gas-phase fragmentation of the CF3CH2⁻ anion to H⁻ and neutral CF3CH, parent molecule: 2,2,2-trifluoroethyl radical by ωB97M-V//ωB97X-D3(BJ) (remark: not checked against measurements) -> dissociation energy (T = 0 K) 5.52 eV
fourth transition state in the aqueous cleavage of the Si-O bond of SiF3-OSi(OH)3 (a cluster model of SiO2) by H3PO4 with H3O⁺, 3 further explicit waters, etchant at 1 mol/L, its parts already together, associative path; at this point: Si-O breaks by ωB97M-V/SMD//B3LYP-D4 -> WBI of the Si–O bond to the leaving group 0.04, q_IAO(central Si) 2.03 e, IAO atomic charge on the departing O atom -0.90 e
interstitial molecular O2 in low-density amorphous InGaZnO4 (ρ = 4.75 g/cm³), void-adjacent site, q = 0 geometry: triplet O2, no metal bond on one O, d(O–Zn) = 2.49 Å for the other, EF = E_CBM, referenced to gas-phase O2 by HSE (remark: a learned potential made the glass; not checked against measurements, and a related check on crystals missed; without dispersion; one site in one model) -> energy required to form the defect in charge state 0 -0.02 eV, energy required to form the defect in charge state -1 -0.61 eV, energy required to form the defect in charge state -2 -0.38 eV
Gd-doped m-Hf0.5Zr0.5O2 (P21/c), 6.25 cat% Gd, with 1.56% compensating O vacancies, film constrained in plane to the (111) net of the polar phase, biaxially strained by +3%, own lowest-energy orientation, alloy modeled by one Hf15Zr15Gd2O63 SQS by DFT-LDA (remark: not checked against measurements) -> one third of the trace of the static dielectric tensor at fixed strain 19.4, out-of-plane static permittivity at fixed strain, long axis about 55° and twofold axis about 55° from the film normal, with the normal inside the obtuse monoclinic angle 19.4, one third of the trace of the optical dielectric tensor 5.19, smallest principal component of the clamped static dielectric tensor 16.2, intermediate principal component of the static permittivity tensor (clamped) 20.5, largest principal static dielectric constant at fixed strain 21.5
unimolecular decomposition of the free GeCl2Br2 cation to Br + GeCl2Br⁺ by ωB97M-V//ωB97X-D3(BJ) (remark: not checked against measurements) -> dissociation energy (T = 0 K) 0.91 eV
gaseous [NiI2]2 by PBE0-D3(BJ) (remark: a ground state's spin is unsure) -> electric dipole moment 4.16 D, orbital energy of the HOMO -7.38 eV, calculated E_gap (HOMO-LUMO) 3.22 eV, zero point energy 10.0 kJ mol⁻¹, S°_298 471 J/(mol K), harmonic wavenumber of the strongest infrared band 229 cm⁻¹
4H-SiC (P63mc), Ni on Si's site, 4H polytype, charge +1, spin 1/2, on the hexagonal site of Si, about Cs symmetry, nucleus: Ni with 4 C at 1.92 to 1.94 Å, part of the defect and with the most spin by PBEsol on HSE06 geometries (remark: transition-metal guests' couplings missed their lab check; much of the isotropic part may be the PAW potential's error; the orbital term is left out, and may be large) -> isotropic ⁶¹Ni hyperfine interaction 19.2 MHz
amorphous Al2O3 with 7.2 OH per nm², surface Al atom (bonded to 5 O, and to O of the adsorbate; 2.0 Å below the adsorbate-free surface's top heavy atom) beside intact adsorbed butanal, coverage 0.90 per nm² by r2SCAN ΔSCF on r2SCAN+rVV10 geometries (remark: one small patch, and a learned potential made the glass; the surface is metastable, as it has a lower form) -> Al 2p3/2 binding energy shift relative to the substrate peak 0.64 eV, Al 2p3/2 core-level shift excluding final-state screening, relative to the same line of the substrate 0.53 eV, final-state (screening) contribution to the Al 2p3/2 binding energy shift from the substrate line 0.11 eV
ScAl (Pm-3m), F in an interstitial position (F_i), lowest-energy site, F coordinated by 2 Al and 4 Sc, F from HF with H2 as by-product by r²SCAN (remark: not checked against measurements) -> E_sol (no ZPE) -0.30 eV, ZPE-corrected solution energy -0.38 eV
diamond cubic silicon (Fd-3m), H–Au complex (H_i–Au_Si), charge +1, spin 1/2, about C1 symmetry, nucleus: Si with 4 Si at 2.36 to 2.37 Å, 3.8 Å from the atom with the most spin by HSE -> net spin within the atom's Voronoi cell 0.028 electrons, s-projected spin magnetization within the atom's PAW sphere 0.002 electrons, spin-up minus spin-down p occupation in the atom's PAW sphere 0.012 electrons, d-orbital spin population in the atom's PAW sphere 0.001 electrons
a free-standing (101) film of 8 cation layers cut from polar orthorhombic (Pca21) ZrO2, polar axis c, with 3 HCl taken up on each face per 37 Å² cell by r2SCAN+rVV10 (remark: not checked against measurements; it may have no barrier to the lower form; only metastable) -> mean bond length of Cl bound to 1 cation (at the polarization's negative face) 2.48 Å, mean Bader charge of Cl bound to 1 cation (at the polarization's negative face) -0.66 e, average M–Cl_2c bond length on the negative polar face 2.61 Å, average Bader charge of Cl bonded to 2 cations at the negative polar face -0.67 e, average M–O_3c bond length on the negative polar face 2.11 Å, average Bader charge of O bonded to 3 cations at the negative polar face -1.31 e
bixbyite indium(III) oxide, H–N complex (H_i–N_O), charge +1, spin 1/2, about C1 symmetry, nucleus: In with 5 O at 2.09 to 2.20 Å and 1 N at 2.55 Å, 2.55 Å from the atom with the most spin by HSE (remark: this charge is never the stable one; the isotropic part lacks core polarization) -> smallest-magnitude principal value of the ¹¹⁵In hyperfine tensor -171 MHz, A(¹¹⁵In) principal value (second largest in magnitude) -206 MHz, principal ¹¹⁵In hyperfine coupling constant of largest magnitude -207 MHz
molybdenum (100) surface by RPBE -> workfunction 3.81 eV
clean Si(001)-2x1, reaction NH3(g) → NH2* + H* (dissociative adsorption; NH2 goes to the Si atom and H to the Ge atom) at neighbouring atoms of two dimers in one row (bare Si and bare Ge), 2.36 nm² slab cell by rev-vdW-DF2//r2SCAN+rVV10 (remark: not checked against measurements; a state with two lone dangling bonds may have a lower, spin-polarized form) -> reaction energy from separated reactants to product -1.26 eV
gold (Fm-3m), self-supporting film (orientation (111), thickness 1.43 nm), thickness of 6 atomic planes by r²SCAN -> electronic density of states at the Fermi energy, N(EF) 0.281 states/(eV atom)
amorphous In-Ga-Zn oxide (In:Ga:Zn = 4:1:1), O atom (bonded to 2 In and 1 Ga; 2.55 Å from the defect) at interstitial H (charge -1; as H on metal; nearest metals In at 1.9 Å, Zn at 2.0 Å, In at 2.0 Å, Ga at 3.2 Å and In at 3.5 Å) by r²SCAN (remark: such values missed their lab check; a learned potential made the glass; usually not the lowest form at this charge) -> ¹⁷O quadrupolar coupling constant C_Q 4.48 MHz, quadrupolar asymmetry 0.49
MoSi2, (3 2 -1) surface, C11b structure, unreconstructed, vicinal to (110), third lowest-energy edge termination in PBEsol at midway chemical potentials, whose least coordinated atom is Mo with 5 neighbours, with 1 fewer Si atom per period than the crystal and its terraces would have by LDA on rescaled PBEsol geometries (remark: not checked against measurements) -> workfunction 4.10 eV
heavily antimony-doped 4H-SiC (P6_3mc) with 0.781% silicon-site substitution (3.8×10²⁰ cm⁻³), charge-neutral periodic doping, hexagonal site bonded to 4 carbon atoms, cell fixed to the undoped r2SCAN lattice, dopant site symmetry 3m, no spin-orbit interaction by LAK on r2SCAN geometries (remark: the same calculation in HSE06 missed its lab check; another form is close in energy, and other methods may prefer it) -> calculated bandgap shift upon doping, measured between the host-like band edges -0.034 eV
LuAg2 (I4/mmm), r2SCAN-optimized geometry by r2SCAN+SOC -> ballistic conductance per unit area across the (001) plane 0.435 ×10¹⁵ S/m², ballistic conductance per unit area across the (100) plane 0.447 ×10¹⁵ S/m², ballistic conductance per unit area across the (110) plane 0.486 ×10¹⁵ S/m², ballistic conductance per unit area across the (101) plane 0.460 ×10¹⁵ S/m², ballistic conductance per unit area across the (111) plane 0.478 ×10¹⁵ S/m²
decomposition of adsorbed Mo(NH3)(CO)3 to adsorbed Mo(NH3)(CO)2 and CO over the Mo/N-terminated (001) surface of β-Mo2N by harmonic transition-state theory on optB88-vdW//rev-vdW-DF2 (remark: the same calculation in rev-vdW-DF2 missed its lab check on barriers; only an estimate, as no saddle converged) -> lg(k_fwd/s⁻¹) at 200 °C 10.3, lg(k_fwd/s⁻¹) at 300 °C 10.8, lg(k_fwd/s⁻¹) at 400 °C 11.1
amorphous SiO2 with 4.1 OH per nm², reaction O-Si(SiCl3)Cl2* + H2O → O-Si(SiCl3)Cl(OH)* + HCl (co-reactant's ligand exchange; following O-H* + Si2Cl6 → O-Si(SiCl3)Cl2* + HCl; the grafted Si is bonded to one O of the surface; SiCl3 = trichlorosilyl), 1.45 nm² cell by transition-state theory on rev-vdW-DF2//r2SCAN+rVV10 (remark: r2SCAN+rVV10 missed its lab check on barriers; a higher saddle may lie on the way; one patch of a glass that a learned potential made) -> common logarithm of the barrier-crossing frequency per free site, in s⁻¹, from the gas at 1 Torr and 100 °C -0.3, common logarithm of the barrier-crossing frequency per free site, in s⁻¹, from the gas at 1 Torr and 200 °C -0.1, common logarithm of the barrier-crossing frequency per free site, in s⁻¹, from the gas at 1 Torr and 300 °C 0.1, common logarithm of the barrier-crossing frequency per free site, in s⁻¹, from the gas at 1 Torr and 400 °C 0.2, log10 of the rate coefficient in s⁻¹ for crossing the barrier out of the adsorbed state at 100 °C 4.3, log10 of the rate coefficient in s⁻¹ for crossing the barrier out of the adsorbed state at 200 °C 5.7
amorphous 4:2:3 indium-gallium-zinc oxide, O atom (bonded to 2 In and 2 Zn at 1.98 to 2.40 Å), quenched sample no. 4, free of defects by r²SCAN (remark: such values missed their lab check; a learned potential made the glass) -> ¹⁷O quadrupolar coupling constant C_Q -2.17 MHz, quadrupolar asymmetry 0.24
dissociation of adsorbed cyclo[C(CH(CH3)2)CH2CH2CH(CH3)CHCH] into cyclo[C(CH(CH3)2)CH2CH2C(CH3)CHCH]* and H* on Ru(10-11) by harmonic transition-state theory on RPBE//rev-vdW-DF2 -> lg(k_fwd/s⁻¹) at 200 °C 12.3, lg(k_fwd/s⁻¹) at 300 °C 12.5, lg(k_fwd/s⁻¹) at 400 °C 12.7, log10 of the site-normalized backward rate constant in s⁻¹ at unit coverages, 300 °C 8.4
gas-phase electron-impact dissociative ionization e + AsHBr → AsBr⁺ + H + 2e by CCSD(T)//ωB97X-D3(BJ) (remark: not checked against measurements) -> thermochemical reaction threshold ΔE(0 K) 11.47 eV
amorphous In-Ga-Zn oxide (In:Ga:Zn = 3:1:1), O atom (bonded to 3 In; 3.95 Å from the defect) at interstitial H (charge +1; as a hydroxyl; nearest metals In at 2.4 Å, In at 2.5 Å, In at 2.6 Å, Ga at 3.1 Å and In at 3.1 Å) by HSE06 on r2SCAN geometries (remark: such values missed their lab check; a learned potential made the glass) -> ¹⁷O quadrupolar coupling constant C_Q 4.64 MHz
Bi on Se's site in free-standing monolayer 2H-WSe2 by r2SCAN+rVV10 (remark: not checked against measurements) -> neutral-defect formation energy with μ_Bi and μ_Se from solid Bi and solid Se 2.61 eV
Cu segregant at the Ti-terminated Ir(111)/TiN(111) coincidence interface, interfacial solute density of one atom per 1.02 nm², 16:13 surface cells in coincidence at 13.9°, TiN side strained by 0.8% and 0.8% by r²SCAN (remark: this method missed its lab check; an idealized interface, with no sites tried inside the TiN; the conductor would break within itself first) -> Rice-Wang change in cleavage work per impurity atom (negative when embrittling), impurity left on the TiN side of the cleaved interface 0.09 eV, solute effect on work of separation, ΔW_sep per unit area, solute on the TiN cleavage surface 0.01 J/m^2
SiH3OCH3/TaSi2(10-12) (Si-terminated) by rev-vdW-DF2 -> O–Si bond distance in the adsorbate 1.82 Å, longest silicon-hydrogen bond length in the adsorbate 1.89 Å
NH3/θ-TaN(0001), bare Ta termination, adsorbed without dissociation, 1.12/nm² by r2SCAN+rVV10 (remark: the surface is metastable, as it has a lower form) -> length of the shortest adsorbate-to-surface N-Ta bond 2.28 Å, largest change in N-H bond length on adsorption 0.004 Å
single Rh atom on suspended single-layer GaS with one V_S in the top face by HSE06+rVV10 on r2SCAN+rVV10 geometries (remark: not checked against measurements; a trap on the path costs more to leave; from below, a trap on the path costs more to leave; leaving the opening costs more) -> crossing barrier from the upper face to the lower face, with the landed adatom as initial state 2.31 eV, crossing barrier from the lower face to the upper face, with the landed adatom as initial state 0.28 eV
reaction ReO2Cl(g) + e⁻ → ReOCl⁺(g) + O⁻(g) + e⁻ by PBE0-D3(BJ)//ωB97X-D3(BJ) (remark: not checked against measurements) -> thermochemical reaction threshold ΔE(0 K) 14.14 eV
heavily boron-doped 4H-SiC (P6_3mc) with 1.56% carbon-site substitution (7.6×10²⁰ cm⁻³), neutral dopants periodically arranged on quasi-cubic sites (4 Si neighbors, symmetry 3m), undoped lattice constants from r2SCAN, SOC omitted by TASK on r2SCAN geometries (remark: not checked against measurements; another form is close in energy, and other methods may prefer it; its carriers are neither clearly free nor bound; the valence band edge is ill-defined) -> calculated centre of gravity of the majority-spin impurity band in the band gap above the top of the valence band 0.07 eV, calculated E_min − E_VBM for the majority-spin impurity band in the gap -0.04 eV, calculated top of the spin-up (majority) in-gap impurity band, referenced to the valence band top 0.21 eV, proportion of majority-spin in-gap impurity band states occupied by electrons 78 %, B character of the majority-spin in-gap impurity band 14 %, proportion of the impurity-induced majority-spin gap states on the boron atom's nearest neighbours 13 %